ωB97M-V/SMD//B3LYP-D4 run on Si-O cleavage by aqueous HF/CH3COOH in a Si(OSiH3)3-OH cluster representing SiO2, 3 additional explicit water molecules, 1 M preassociated etchant, associative pathway (remark: this method missed its lab check; the change with temperature is unreliable) finished: Gibbs free energy barrier at 80 °C (largest rise from the reactants or any preceding minimum) = 65.5 kJ/mol, common logarithm of the transition-state theory (TST) rate per bond per second with 1 molar pre-associated etchant at 80 °C = 3.2
ωB97M-V/SMD//B3LYP-D4 run on HF attack on a SiH2F-GeH3 cluster representing SiGe with Si–Ge bond rupture in aqueous medium, 1 M etchant, 3 more waters treated explicitly, associative channel (remark: this method missed its lab check; the change with temperature is unreliable; ωB97M-V's barriers for Ge and SiGe are far above those from measured etch rates) finished: Gibbs free energy barrier at 80 °C (largest rise from the reactants or any preceding minimum) = 78.7 kJ/mol, log10 k (Eyring, per bond, k in s⁻¹, 80 °C, 1 M etchant) = 1.2
ωB97M-V/SMD//B3LYP-D4 run on the aqueous cleavage of the Si-N bond of Si(OSiH3)3-NHSiH3 (a cluster model of silicon oxynitride) by water, 3 further explicit waters, in pure water, associative path (remark: this method missed its lab check; the change with temperature is unreliable; ωB97M-V's Si-N barriers are far below those from measured etch rates) finished: Gibbs free energy barrier at 80 °C (largest rise from the reactants or any preceding minimum) = 92.5 kJ/mol, lg(k/s⁻¹) per bond from Eyring theory in pure H2O at 80 °C = -0.8, Gibbs free energy barrier at 160 °C (largest rise from the reactants or any preceding minimum) = 109.4 kJ/mol, lg(k/s⁻¹) per bond from Eyring theory in pure H2O at 160 °C = -0.2
ωB97M-V/SMD//B3LYP-D4 run on oxidative reaction between the HO2⁻ ion and the Si–H bond of Si(SiH3)F2–H (a molecular model of silicon) in aqueous medium, 3 extra explicit H2O, [etchant] = 1 M, multistep oxidation pathway (remark: this method missed its lab check; the change with temperature is unreliable; probably too high, as this functional overestimates saddles with a long O-O bond) finished: Gibbs free energy barrier at 80 °C (largest rise from the reactants or any preceding minimum) = 74.0 kJ/mol, log10 k (Eyring, per bond, k in s⁻¹, 80 °C, 1 M etchant) = 1.9
ωB97M-V/SMD//B3LYP-D4 run on Ge(OH)3-OSi(OH)3 + H3O⁺ acid hydrolysis reaction (aqueous, Ge-O cleavage, SiGe oxide cluster model), 1 M etchant, 3 more waters treated explicitly, associative channel (remark: this method missed its lab check; the change with temperature is unreliable; probably too high, as the hydronium must stay beside the bond) finished: Gibbs free energy barrier at 80 °C (largest rise from the reactants or any preceding minimum) = 76.6 kJ/mol, log10 k (Eyring, per bond, k in s⁻¹, 80 °C, 1 M etchant) = 1.5, Gibbs free energy barrier at 160 °C (largest rise from the reactants or any preceding minimum) = 96.1 kJ/mol, log10 k (Eyring, per bond, k in s⁻¹, 160 °C, 1 M etchant) = 1.4
ωB97M-V/SMD//B3LYP-D4 run on splitting of Si(OSiH3)2(OH)–CH3 (a cluster mimicking low-k organosilica) at the Si–C bond by HF2⁻ under aqueous conditions, 1 M etchant, 3 more waters treated explicitly, associative channel (remark: this method missed its lab check; the change with temperature is unreliable) finished: Gibbs free energy barrier at 80 °C (largest rise from the reactants or any preceding minimum) = 169.1 kJ/mol, log10 k (Eyring, per bond, k in s⁻¹, 80 °C, 1 M etchant) = -12.1
ωB97M-V/SMD//B3LYP-D4 run on the aqueous cleavage of the Si-O bond of Si(OH)F2-OH by water, 3 further explicit waters, in pure water, associative path (remark: this method missed its lab check; the change with temperature is unreliable; a lower path may exist) finished: Gibbs free energy barrier at 80 °C (largest rise from the reactants or any preceding minimum) = 77.9 kJ/mol, lg(k/s⁻¹) per bond from Eyring theory in pure H2O at 80 °C = 1.3, Gibbs free energy barrier at 160 °C (largest rise from the reactants or any preceding minimum) = 91.5 kJ/mol, lg(k/s⁻¹) per bond from Eyring theory in pure H2O at 160 °C = 1.9
ωB97M-V/SMD//B3LYP-D4 run on reaction of the GaN model cluster Ga(OH)2(H2O)-NHGa(OH)2(H2O) with two molecules of HF in water that breaks the Ga–N bond, 3 additional explicit water molecules, 1 M preassociated etchant, incoming ligand binds to the metal first (remark: this method missed its lab check; the change with temperature is unreliable; rough, as its top isn't a saddle; the metal has fewer neighbors than in many solids, so may react far more easily than its film; the metal may hold too few waters; ωB97M-V's barriers on metals are below measured ones; forms with a further bridge, which can be much lower, were left out) finished: Gibbs free energy barrier at 80 °C (largest rise from the reactants or any preceding minimum) = 69.5 kJ/mol, common logarithm of the transition-state theory (TST) rate per bond per second with 1 molar pre-associated etchant at 80 °C = 2.6
ωB97M-V/SMD//B3LYP-D4 run on Si-Si bond cleavage in SiH2(OH)-Si(OH)3 (a cluster model of silicon) by HF in aqueous solution, 1 M etchant, 3 more waters treated explicitly, associative channel (remark: this method missed its lab check; the change with temperature is unreliable) finished: free energy of activation ΔG_act (80 °C, max. rise from reactants or any prior minimum, even off-path) = 93.3 kJ/mol, log10 k (Eyring, per bond, k in s⁻¹, 80 °C, 1 M etchant) = -0.9
ωB97M-V/SMD//B3LYP-D4 run on aqueous oxidation of the Si-H bond of Si-H at a corner of a ten-atom cage cut from silicon and capped with H, as on a (111) face (a cluster model of silicon) by peracetic acid, 3 extra explicit waters, c(etchant) = 1 mol/L, oxidation in one step (remark: this method missed its lab check; the change with temperature is unreliable; B3LYP-D4 and ωB97M-V disagree, so the saddle may be misplaced; probably too high, as this functional overestimates saddles with a long O-O bond) finished: Gibbs free energy barrier at 80 °C (largest rise from the reactants or any preceding minimum) = 148.1 kJ/mol, log10 k (Eyring, per bond, k in s⁻¹, 80 °C, 1 M etchant) = -9.0
ωB97M-V/SMD//B3LYP-D4 run on the aqueous cleavage of the Si-O bond of Si(OSiH3)2F-OSiH3 (a cluster model of SiO2) by H3PO4 with H3O⁺, 3 further explicit waters, etchant at 1 mol/L, its parts already together, associative path (remark: this method missed its lab check; the change with temperature is unreliable) finished: Gibbs free energy barrier at 80 °C (largest rise from the reactants or any preceding minimum) = 72.7 kJ/mol, common logarithm of the transition-state theory (TST) rate per bond per second with 1 molar pre-associated etchant at 80 °C = 2.1, Gibbs free energy barrier at 160 °C (largest rise from the reactants or any preceding minimum) = 89.8 kJ/mol, common logarithm of the transition-state theory (TST) rate per bond per second with 1 molar pre-associated etchant at 160 °C = 2.1
ωB97M-V/SMD//B3LYP-D4 run on oxidative attack of aqueous HO2⁻ on the Ge–Si bond of the GeH2(SiH3)–SiH3 cluster model of SiGe, 3 extra explicit H2O, [etchant] = 1 M, multistep oxidation pathway (remark: this method missed its lab check; the change with temperature is unreliable; ωB97M-V's barriers for Ge and SiGe are far above those from measured etch rates) finished: Gibbs free energy barrier at 80 °C (largest rise from the reactants or any preceding minimum) = 53.3 kJ/mol, log10 k (Eyring, per bond, k in s⁻¹, 80 °C, 1 M etchant) = 5.0